cubic diamond (C), interstitial N atom, spin magnetic moments of 1 and 0 μB in charge states 0 and -1, respectively
functional: DFT-r2SCAN
remark: this method missed its lab check
(0/−) defect level above the top of the valence band: 3.50 eV
(0/−) defect level below the bottom of the conduction band: 0.86 eV

4H-SiC [No. 186], P substitutional on C complexed with a native C interstitial, at the h site of C, total magnetic moment 0 μ_B for q = +1 and 1 μ_B for q = 0
functional: DFT-r2SCAN
remark: may be a broken-symmetry spin state; it has rearranged away from the named sites; this method missed its lab check
(+/0) defect level above the top of the valence band: 1.80 eV
(+/0) defect level below the bottom of the conduction band: 0.80 eV

sphalerite (ZnS), Hf substitutional on Zn
functional: G0W0 from r2SCAN + r2SCAN relaxation energies
remark: spin-orbit coupling matters here, and is left out; less sure for a partly filled d or f shell; the host's gap may be too narrow; not converged with the cell's size; not checked against measurements
(2+/+) defect level above the top of the valence band: 2.51 eV

HfSiO4 [No. 141], N substitutional on O
functional: DD-RSH-CAM
remark: this method missed its lab check
(4+/0) defect level above the top of the valence band: 2.60 eV
(4+/0) defect level below the bottom of the conduction band: 6.29 eV
(0/−) defect level above the top of the valence band: 3.80 eV
(0/−) defect level below the bottom of the conduction band: 5.09 eV

ordered Ga0.125Al0.875N [No. 8], Ir substitutional on Ga, chemically ordered alloy
functional: DFT-HSE06
remark: spin-orbit coupling matters here, and is left out; less sure for a partly filled d or f shell; a charge may not be stable; the host's gap may be too narrow
(2−/3−) defect level above the top of the valence band: 5.00 eV
(2−/3−) defect level below the bottom of the conduction band: 0.23 eV

monoclinic As2Se3 [No. 14], Au substitutional on As, site 4e (3 × Se, mean bond length 2.43 Å)
functional: r2SCAN+rVV10 with HSE06 band edges
remark: spin-orbit coupling matters here, and is left out; less sure for a partly filled d or f shell
(−/2−) defect level above the top of the valence band: 1.41 eV
(−/2−) defect level below the bottom of the conduction band: 0.59 eV

Al7BN8 [Cm], Ba on Al's site, an ordered alloy, on the 4b site with 4 N neighbours at a mean 1.90 Å
functional: DFT-HSE06
remark: a lower state may be missing; the host's gap may be too narrow; not checked against measurements
(0/−) defect level above the top of the valence band: 1.47 eV
(0/−) defect level below the bottom of the conduction band: 3.57 eV

Pb atom occupying the N lattice site of a freestanding h-BN single layer
functional: r2SCAN+rVV10
remark: such values missed their lab check
(2+/+) defect level above the top of the valence band: -1.70 eV
(+2/+1) charge transition level relative to the vacuum level: -7.74 eV
(+/0) defect level above the top of the valence band: 1.06 eV
(+1/0) charge transition level relative to the vacuum level: -4.98 eV
(0/−) defect level above the top of the valence band: 3.48 eV
(0/-1) charge transition level relative to the vacuum level: -2.56 eV